Simulation summary

compound	space group	system	method	result
GaIr2Mg	P4/mmm, tetragonal	-0.75% equibiaxial strain in (100)	HSE06	atomic volume 13.8 A^3/atom
C4MoTi4V3	R3m, rhombohedral	-	PBEsol	density of states within about 0.4 eV of the Fermi energy 0.858 states/eV per atom